Relaxed structures from a DFT study of Si on Zr's site next to interstitial O in ZrO2 (P21/c)

They can include metastable forms, forms that only their symmetry keeps from distorting, and reference structures, such as a clean host or a free molecule. Many lattices were held, and may come from another functional. Learned potentials proposed many of the starting structures, and made any amorphous part.

A supercell with the defect (97 O, 1 Si and 47 Zr atoms, charge +1, net moment 1 μB), relaxed in HSE06:
145
Lattice="-4.2917 -10.4497 -5.2508 4.2917 -10.4497 5.2508 -11.1685 5.2249 5.2802" pbc="T T T"
Zr -3.37 -10.225 -3.719
O -4.935 -9.108 -2.739
O -4.491 -11.785 -2.471
O -4.503 -6.555 -2.459
O -2.581 -4.289 -1.865
O -2.628 -14.791 -1.827
O -7.76 -9.529 -1.798
O -2.59 -9.532 -1.839
Zr -6.055 -10.666 -1.488
Zr -6.075 -5.434 -1.506
Zr -3.817 -13.284 -1.089
Zr -3.823 -8.067 -1.075
Zr -8.954 -8.042 -1.073
O -2.124 -17.394 -0.757
O -7.268 -12.151 -0.759
O -2.089 -12.169 -0.788
O -2.124 -6.916 -0.769
O -12.398 -6.939 -0.738
O -7.278 -6.892 -0.715
O -5.357 -3.943 -0.151
O -0.207 -19.631 -0.149
O -5.393 -14.403 -0.115
O -0.274 -14.439 -0.12
O -10.505 -9.196 -0.095
O -5.393 -9.166 -0.087
O -0.195 -9.195 -0.138
O -0.216 -3.97 -0.106
O -10.543 -3.945 -0.12
O -4.937 -11.717 0.15
O -10.062 -6.477 0.156
O -4.938 -6.509 0.215
O -8.202 -3.481 0.711
O -3.055 -13.959 0.798
O -3.026 -8.751 0.775
O -13.333 -3.528 0.803
O -3.031 -3.519 0.759
O -8.231 -8.656 0.886
Zr -6.509 -2.334 1.037
Zr -1.335 -18.068 1.122
Zr -6.513 -12.836 1.103
Zr -1.364 -12.823 1.123
Zr -11.629 -7.605 1.13
Zr -1.327 -7.628 1.099
Zr -11.643 -2.39 1.124
Zr -1.339 -2.379 1.124
Zr -6.541 -7.534 1.202
Zr -4.251 -15.456 1.532
Zr 0.915 -15.452 1.532
Zr 0.933 -10.251 1.517
Zr -9.402 -10.246 1.547
Zr -9.388 -4.951 1.493
Zr -4.204 -4.995 1.508
Zr 0.896 -5.004 1.535
Zr -4.235 0.222 1.542
Zr -4.266 -10.182 1.555
O -7.698 -11.329 1.842
O -2.558 -11.327 1.829
O -2.547 -16.593 1.863
O -2.562 -6.16 1.862
O -12.813 -6.12 1.875
O -7.565 -5.864 1.884
O -7.696 -0.913 1.862
O -2.545 -0.91 1.877
O -5.871 -3.856 2.413
O -5.821 -14.32 2.504
O -0.646 -14.323 2.494
O -11.009 -9.129 2.533
O -0.641 -9.109 2.49
O -5.807 -8.984 2.549
O -10.877 -3.895 2.535
O -0.656 -3.88 2.509
O -5.799 1.341 2.517
O -0.217 -11.776 2.737
O -5.355 -1.347 2.747
O -5.354 -17.015 2.772
O -10.529 -11.807 2.776
O -5.389 -11.748 2.76
O -10.457 -6.581 2.791
O -0.22 -6.566 2.756
O -10.513 -1.348 2.778
O -5.518 -6.283 2.968
Si -6.827 -4.993 3.297
O -8.38 -4.125 3.285
O -8.645 -14.796 3.411
O -3.474 -14.755 3.397
O -3.49 -9.489 3.412
O 1.701 -9.525 3.37
O -3.447 -4.263 3.355
O -8.606 0.916 3.423
O -8.701 -9.609 3.454
Zr -6.933 -15.893 3.737
Zr -1.794 -10.617 3.707
Zr -1.776 -5.447 3.738
Zr -6.905 -0.216 3.74
Zr -12.109 -10.717 3.771
Zr -6.946 -10.671 3.765
Zr -12.068 -5.451 3.761
Zr -12.074 -0.241 3.772
Zr -9.814 -13.31 4.147
Zr -4.692 -13.263 4.126
Zr 0.483 -13.268 4.131
O -7.904 -7.315 4.064
Zr -4.662 -2.847 4.137
Zr -9.975 -8.158 4.157
Zr 0.475 -8.068 4.152
Zr -4.749 -7.966 4.218
Zr -9.778 -2.833 4.162
Zr -9.807 2.38 4.221
O -2.987 -12.115 4.437
O -7.838 -6.048 4.426
O -8.119 -12.172 4.481
O 2.18 -12.13 4.489
O -3.014 -6.881 4.501
O -8.141 -1.65 4.521
O -6.187 -4.216 4.809
O -1.084 -9.159 5.126
O -6.277 -9.226 5.18
O -10.946 -11.732 5.422
O -5.792 -11.734 5.393
O -0.64 -11.692 5.362
O -10.914 -6.532 5.389
O -0.643 -6.499 5.381
O -10.931 -1.291 5.406
O -5.799 -1.325 5.395
O -10.94 3.947 5.453
O -5.72 -6.741 5.653
O -3.877 -8.788 6.025
O 1.264 -8.766 6.035
O -9.076 -8.723 6.013
O -9.018 -3.569 5.998
O -3.971 -3.52 6.029
O -9.037 1.692 6.086
Zr -2.202 -7.626 6.361
Zr -7.386 -2.378 6.377
Zr -7.31 -7.702 6.509
Zr -5.118 -5.08 6.731
Zr -5.084 -10.241 6.788
O -8.55 -11.354 7.118
O -8.56 -6.194 7.121
O -3.393 -6.14 7.121
O -8.587 -0.962 7.147
O -6.658 -3.912 7.671
O -6.655 -9.128 7.817
O -6.245 -6.586 8.123
Zr -7.786 -5.453 9.017
